First-principles data

Q: What does PET-OMAD-S (machine-learned potential) give for ordered Ta0.5Nb0.5N [P-6, hexagonal]?
A: The volume is 11.3 Å³/atom.

Q: What does PW91 give for sodium bismuth disulfide (NaBiS2) [R-3m, rhombohedral]?
A: The volume is 24.4 Å³/atom.